Calculated properties

formula  symmetry  case  method  remark  result
HfO4Zr  Pc, #7  Mg–C defect pair (MgHf–CO), ordered alloy, ground-state structure in each charge state  HSE06 hybrid DFT  not checked against measurements  change in charged-state formation energy at E_F = VBM, q = -2, hydrostatic ΔV/V = -1.5% 131 meV; change in charged-state formation energy at E_F = VBM, q = -2, hydrostatic ΔV/V = +1.5% -146 meV; formation enthalpy change of the defect in charge state -2 with -2% equibiaxial strain in the (001) plane, Fermi energy at the valence-band edge 5 meV; formation enthalpy change of the defect in charge state -2 with +2% equibiaxial strain in the (001) plane, Fermi energy at the valence-band edge -173 meV; change in defect formation energy at -1% strain under uniaxial stress along [100], charge state -2, Fermi level at the VBM -126 meV; change in defect formation energy at +1% strain under uniaxial stress along [100], charge state -2, Fermi level at the VBM 102 meV
OH-functionalized amorphous SiO2 at 4.1 OH/nm²  -  etch step (*O)SiF3 + HF(g) + MeOH(g) → *OH + CH3OH(g) + SiF4(g) (HF breaking the last Si-O back bond, with MeOH as the proton's relay; once the site has reacted with 2 HF), Si center with bond distances of 1.56, 1.57 and 1.57 Å to F and 1.60 Å to O before reaction, 1.60 Å bond cleaved, 1.45 nm² simulation cell  HSE06-D3(BJ)//r²SCAN+rVV10 with a CCSD(T) cluster correction  r2SCAN+rVV10 missed its lab check on barriers; a better way to the gas may need less; a higher saddle may lie on the way; a lower path may exist; one patch of a glass that a learned potential made; one site of one small amorphous model; the saddle covers only a later part of the step; the surface is metastable, as it has a lower form  overall E_a (max. rise from any state to a later one, incl. desorption) 1.31 eV
cubic In2O3  -  Ti–Si defect pair (TiIn–SiIn), charge +2, C1 symmetry, local vibrational mode: the 3rd highest of 5 found about its light atoms  RPBE at r²SCAN's lattice  its lab check passed, but had no case like this  harmonic frequency 714 cm-1
the reaction AlH3(N(CH3)3)* → AlH3* + N(CH3)3* on Al-terminated θ-CuAl2(001) precovered with 1.1 iPr-amd per nm²  -  1.83 nm² cell, iPr-amd: N,N'-diisopropylacetamidinate  optB88-vdW//rev-vdW-DF2  the same calculation in rev-vdW-DF2 missed its lab check on clean surfaces' barriers; the clean surface's cell may differ in width  coverage-induced shift of the transition-state energy from its clean-surface value, both relative to the gas phase 0.13 eV
β-Si3N4  P63/m  Hf on Si's site next to Hf on Si's site, charge -1, spin 1/2, about C1 symmetry, nucleus: Si with 4 N at 1.67 to 1.76 Å, 2.99 Å from the atom with the most spin  r²SCAN on HSE06 geometries  -  atomic spin population (Voronoi partitioning) 0.007 electrons
0.5 ML O(3-fold hollow)/Mo(110)-(2×1)  -  C atom (in C13H17HfO; bonded to 3 H and C; 4.8 Å above the adsorbate-free surface's top heavy atom) of reacted Hf(MeCp)2Me(OMe) (split into C13H17HfO (on Mo and O) and CH3 (on Mo)), adsorbate coverage of 0.55 per nm²  RPBE ΔSCF on r²SCAN+rVV10 geometries  its lab check passed, but had no case like this; other products may be lower; the hole is probably overscreened in this small cell; a charge-transfer final state, so the main line may lie higher  C 1s core-level binding energy relative to E_F (calibrated against one experimental peak) 285.99 eV
freestanding anatase (I41/amd) TiO2 (101) slab with 6 cation layers  -  p(2×1), clean surfaces, 1 substitutional Ta at Ti sites with 1 N at O sites per 39 Å² cell, dopants in the second cation layer from the surface  one-shot HSE06 on r²SCAN+rVV10 orbitals and geometries  not checked against measurements; one-shot gaps come out too wide in this compound; the k-mesh can miss a band edge  surface electron affinity on the side of the slab closer to the dopants 4.53 eV; electron affinity (E_vac − E_C), far face 4.25 eV; theoretical VBM–CBM gap (counting any surface states) 3.71 eV
InP  -  vacancy–Mg defect pair (VP–MgIn), charge +1, spin 1/2, about C3v symmetry, nucleus: P with 4 In at 2.52 to 2.59 Å, 2.52 Å from the atom with the most spin, mean of 3 alike  r²SCAN on HSE06 geometries  this charge is never the stable one  atomic spin population (Voronoi partitioning) 0.030 electrons
reaction Ir(MeCp)(chd)* → Ir(chd)* + (MeCp)* on Ir(211) precovered with 1.6 (MeCp) per nm²  -  1.82 nm² cell, chd: 1,3-cyclohexadiene  r²SCAN+rVV10//rev-vdW-DF2  the same calculation in rev-vdW-DF2 missed its lab check on clean surfaces' barriers  transition-state energy relative to the gas-phase reactant -3.21 eV; coverage-induced shift of the transition-state energy from its clean-surface value, both relative to the gas phase 1.51 eV
V_O near the a-HfO2/a-SiO2 interface, model 2  -  1.0 Å into the amorphous HfO2 from interface 1, total charge 0, reaction: the O vacancy + H2 → 2 H on its cations  r²SCAN+rVV10  one path at one site in one model; the H2 is bound to the site; the start is hardly a minimum; not checked against measurements  forward energy barrier 0.03 eV; energy of reaction (final minus initial state) -1.28 eV
supported Re_5 cluster on bare c-TaN(100) with a distorted substrate  -  most stable cluster geometry obtained, surface reaction not included  RPBE  the same calculation in r2SCAN+rVV10 missed its lab check; rests on an intact structure that is metastable against reacting with the surface; a soft, vacancy-free slab, unlike the real crystal  energy gain per atom on clustering of isolated adatoms (positive if clustering is favourable) 1.64 eV; adatom detachment energy (one atom, final state an isolated adatom) 3.00 eV; formation energy per atom relative to the bulk metal 1.90 eV; binding energy per atom relative to free atoms (positive = bound) 5.15 eV; dissociation energy into adsorbed 3-atom and 2-atom clusters 3.79 eV
[TiCl3(OH)2(H2O)]2- in aqueous media  -  octahedral coordination, spin doublet  B3LYP-D4/C-PCM with 12 explicit outer waters  -  average Ti–Cl bond length 2.532 angstrom; mean Ti–OH bond distance 1.968 angstrom; mean titanium–oxygen distance for inner-sphere water ligands 2.174 angstrom; number of hydrogen bonds donated to outer-sphere water molecules 2; number of hydrogen bonds accepted from outer-sphere water molecules 10
bare (10-10) face of AlN  -  surface N atom (bonded to 3 Al, and to Al of the adsorbate; 0.1 Å above the adsorbate-free surface's top heavy atom) beside reacted AlMe2(OiPr) (split into C4H10AlO (on Al and N) and CH3 (on Al)), adsorbate coverage of 0.59 per nm²  PBEsol ΔSCF on r²SCAN+rVV10 geometries  its lab check passed, but had no case like this; other products may be lower  N 1s core ionization energy (relative to the vacuum level of the surface with no adsorbate, calibrated using one experimental peak) 401.76 eV; N 1s core-level shift with respect to the substrate line 0.41 eV
F-decorated O vacancy near the interface of amorphous Al2O3 on amorphous SiO2  -  depth in a-Al2O3 = 5.2 Å, relative to interface 1  r2SCAN meta-GGA  one site in one model; a metastable level in HSE06; the glass itself may hold the carrier; the same calculation in HSE06 missed its lab check  0/-1 trap level above the valence band edge of amorphous Al2O3 3.73 eV
N2OSi2  Cmc2_1, #36  Pd interstitial defect (Pd_i), in the lowest-energy configuration along its migration path  DFT (PBEsol)  a rival form or path lies close; the supercell may bias an open shell's anisotropy; not checked against measurements  lowest principal value of the defect elastic dipole, q = +1, Fermi energy at the valence-band maximum (expansion positive) -4.6 eV; median eigenvalue of P_ij for q = +1 and E_F = E_v (positive = lattice expansion) -0.9 eV; maximum eigenvalue of the elastic dipole tensor P_ij for q = +1 and E_F = E_VBM (positive = expansive) 1.3 eV
amorphous Ga-Zn mixed oxide with a molar Ga-to-Zn ratio of 1:1  -  O atom (bonded to 2 Ga and 1 Zn; 2.41 Å from the defect) at interstitial H (charge -1; as H on metal; nearest metals Zn at 1.7 Å, Ga at 1.8 Å, Zn at 2.6 Å, Ga at 2.7 Å and Zn at 2.7 Å)  HSE06 on r²SCAN geometries  such values missed their lab check; a learned potential made the glass; usually not the lowest form at this charge  nuclear quadrupole coupling constant C_Q of ¹⁷O 5.42 MHz
gas-phase abstraction WH2Cp2 + F → WHCp2 + HF  -  -  transition-state theory with Eckart tunneling on r²SCAN-D4//ωB97X-D3(BJ)  not checked against measurements; in ωB97M-V at 300 °C it's limited by collisions, so only an upper bound; overstated, as the saddle lies below the reactants; strong spin-orbit coupling is left out  log10 of the high-pressure-limit rate constant (cm³ molecule⁻¹ s⁻¹) at 100 °C -9.3; log10 of the high-pressure-limit rate constant (cm³ molecule⁻¹ s⁻¹) at 200 °C -9.2; log10 of the high-pressure-limit rate constant (cm³ molecule⁻¹ s⁻¹) at 300 °C -9.2; log10 of the high-pressure-limit rate constant (cm³ molecule⁻¹ s⁻¹) at 400 °C -9.2
one Ta atom on free-standing monolayer h-BN with a single B vacancy, at 4% biaxial tension  -  -  HSE06+rVV10 on r²SCAN+rVV10 geometries  not checked against measurements; assumes that the spin changes freely; leaving the opening costs more  E_b for penetration through the sheet, from the landing site 0.15 eV
HfN  Fm-3m, #225  unsupported 2.93-nm-thick nanosheet with (100) faces, made, 13-atomic-layer film with current flowing along [011] at 300 K  PBEsol + non-self-consistent spin-orbit coupling on rescaled r²SCAN geometries  not checked against measurements  ballistic conductance per unit width G/W 38.0 G₀/nm; ballistic conductance per unit area 1.01 ×10¹⁵ S/m²; ballistic conductance per unit area relative to bulk 0.880; electrical conductivity normalized to the bulk value for the same constant relaxation time 0.799
interstitial O near the interface of amorphous Al2O3 on amorphous InGaZn4O7  -  4.4 Å into the amorphous Al2O3 from interface 1, bonded to 3 Al at charge +2, bonded to 4 Al at charge -2  r2SCAN meta-GGA  one site in one model; shallow levels aren't counted; the defect moves or rebonds away from this site  thermodynamically stable charge state with E_F at the valence band maximum of amorphous InGaZn4O7 0.00 e; equilibrium defect charge in the n-type limit, E_F = E_C of amorphous InGaZn4O7 -2 e
Re  P63/mmc  C migration by the interstitial mechanism, in the fastest direction, within the (001) plane, under 1 bar each of CH4 and H2, as if the solution stayed dilute and no compound formed  r²SCAN+rVV10 + harmonic transition-state theory on rescaled r²SCAN geometries and vibrations  the same calculation in r2SCAN missed its lab check on diffusivities; beyond the dilute limit, so only a formal value  common logarithm of the permeability coefficient in atoms per metre per second at 800 °C 11.9
intermediate of the gas-phase ligand exchange MoOF4 + Al(N(CH3)2)3 → MoO(N(CH3)2)F3 + Al(N(CH3)2)2F  -  spin multiplicity 1, containing both the breaking and the forming bonds  PW6B95-D3(BJ)//ωB97X-D3(BJ)  not checked against measurements  enthalpy relative to the separated reactants at 298 K -177.2 kJ/mol
amorphous In-Zn mixed oxide with a molar In-to-Zn ratio of 5:1  -  In atom (bonded to 5 O; 2.51 Å from the defect) at an O vacancy (charge +2; the missing O was bonded to 3 In; nearest metals In at 2.3 Å, In at 2.5 Å, In at 3.0 Å, In at 3.6 Å and In at 3.7 Å)  LAK on r²SCAN geometries  such values missed their lab check, which had only other elements; a learned potential made the glass; includes a lasting rearrangement of the glass  quadrupole coupling constant C_Q of ¹¹⁵In 299 MHz
H-decorated O vacancy near the interface of amorphous La2O3 on amorphous SiO2  -  depth in a-La2O3 = 1.8 Å, relative to interface 1  r2SCAN meta-GGA  one site in one model; a nearby site is lower; a lower state of another sort isn't counted; not checked against measurements  E_bind of H (isolated-atom reference, positive = stable against loss of the atom), same charge +1 with and without the atom 3.60 eV
the reaction Al(C2H5)2(Cp)* → Al(C2H5)(Cp)* + C2H5* on Al-terminated NiAl(100)  -  -  harmonic transition-state theory on RPBE//rev-vdW-DF2  -  log10 of the reactive sticking coefficient at 300 °C -1.0
alpha-Al2O3  R-3c  C on Al's site next to Cl on O's site, charge +1, spin 1/2, about C1 symmetry, nucleus: Cl with 3 Al at 2.13 to 2.27 Å and 1 C at 2.39 Å, part of the defect, 2.39 Å from the atom with the most spin  PBEsol on HSE06 geometries  the isotropic part lacks core polarization; in a test radical the isotropic part was over 25% off the all-electron value  ³⁵Cl isotropic HFCC 60.8 MHz; anisotropic ³⁵Cl hyperfine parameter b (A∥ = a + 2b) 6.97 MHz
near-interfacial oxygen vacancy in the Si2N2O/Si(001) system  -  0.3 Å deep in the a-Si2N2O layer measured from interface 1, bonded to 2 Si  HISS  one site in one model; includes a wider rearrangement of the stack; not converged with the cell's size; the same calculation in HSE06 missed its lab check  Fermi energy relative to the Si VBM at which charge states +2 and 0 are equally stable 0.33 eV
Ti-doped α-Ga2O3 (R-3c) with 3.12% of the Ga sites substituted (1.3×10²¹ cm⁻³)  -  periodic array of neutral dopants, undoped r2SCAN lattice, site symmetry 1, no SOC  HSE06 on r²SCAN geometries  not checked against measurements; another form is close in energy, and other methods may prefer it  electron–dopant scattering potential (rms matrix element × cell volume) for states 0.70 Å⁻¹ apart and 1.31 eV from the band edge 50 eV Å³
a-In–Ga–Zn–O with cation ratio In:Ga:Zn = 5:1:3  -  O atom (neighbours In at 2.08 Å (which has 4 O), In at 2.09 Å (5 O), In at 2.10 Å (6 O); 3.45 Å from the defect) at an O vacancy holding one H (charge 0; as H on metal; the missing O was bonded to 2 In and 2 Zn; nearest metals Zn at 2.0 Å, In at 2.1 Å, In at 2.1 Å, Zn at 3.2 Å and Zn at 3.5 Å)  r2SCAN meta-GGA  a learned potential made the glass; it may ionize in a larger cell; this form is never the stable one in HSE06  s contribution to the local spin moment in the PAW sphere 0.005 electrons; p-orbital spin population in the atom's PAW sphere 0.044 electrons
bilayer of GaSe-type GaInSe2 (Se-In-Ga-Se from the bottom) on ZrSe2 in AbC AccA stacking  -  registry given bottom first, anions in caps, strained to a shared lattice constant a  rev-vdW-DF2  not checked against measurements; sensitive to the choice of valence shells  interlayer separation measured between the facing planes of atoms 3.049 angstrom
clean Ge(001)-2×1  -  reaction Si2Cl6(g) → Si2Cl5* + Cl* (dissociative adsorption; the two halves go to facing atoms of two dimer rows) at whichever two nearby dimer atoms give the lowest path (bare Ge and bare Ge), 2.56 nm² cell  transition-state theory on rev-vdW-DF2//r²SCAN+rVV10  r2SCAN+rVV10 missed its lab check on barriers  log10 of the gas-surface reaction rate in s⁻¹ per free site at a reactant gas pressure of 1 Torr and 300 °C 2.7; log10 of the gas-surface reaction rate in s⁻¹ per free site at a reactant gas pressure of 1 Torr and 400 °C 2.3; log10 of the gas-surface reaction rate in s⁻¹ per free site at a reactant gas pressure of 1 Torr and 500 °C 2.1; log10[k(300 °C)/s⁻¹], starting from the first state of the path 11.1; log10[k(400 °C)/s⁻¹], starting from the first state of the path 11.3; log10[k(500 °C)/s⁻¹], starting from the first state of the path 11.4
Al3Nb  I4/mmm, #139  Al-site Zn (ZnAl), most stable of the symmetry-inequivalent sites  PBEsol on r²SCAN geometries  not checked against measurements  dissolution energy of Zn with elemental bulk Zn and Al as reference states 0.34 eV